Computed values

- Ge(BF4)2 [C2]: r2SCAN+rVV10 E_exf (unrelaxed layer) 36.9 meV/Å², layer-to-layer distance in the crystal 5.57 Å, closest interlayer contact distance 2.68 Å
- monoclinic C12H12CdN10O2 [P21/c, No. 14]: r2SCAN+rVV10 E_exf (unrelaxed layer) 56.7 meV/Å², layer-to-layer distance in the crystal 6.29 Å, closest interlayer contact distance 1.75 Å
- orthorhombic KMgPO4·6H2O [Pmn21, No. 31]: r2SCAN+rVV10 E_exf (unrelaxed layer) 212.0 meV/Å², layer-to-layer distance in the crystal 6.10 Å, closest interlayer contact distance 1.58 Å
- orthorhombic Bi2AgYS5 [Cmc21, No. 36]: r2SCAN+rVV10 E_exf (unrelaxed layer) 115.5 meV/Å², layer-to-layer distance in the crystal 8.62 Å, closest interlayer contact distance 3.18 Å
- monoclinic SnGeSe3 [P21/c, No. 14]: r2SCAN+rVV10 E_exf (unrelaxed layer) 24.4 meV/Å², layer-to-layer distance in the crystal 7.24 Å, closest interlayer contact distance 3.54 Å
- triclinic C10H12AgF3N2O2 [P-1, No. 2]: r2SCAN+rVV10 E_exf (unrelaxed layer) 21.4 meV/Å², layer-to-layer distance in the crystal 6.00 Å, closest interlayer contact distance 2.26 Å
- monoclinic Na2Zn3(SeO3)4·2H2O [C2/c, No. 15]: r2SCAN+rVV10 E_exf (unrelaxed layer) 41.0 meV/Å², layer-to-layer distance in the crystal 7.10 Å, closest interlayer contact distance 1.73 Å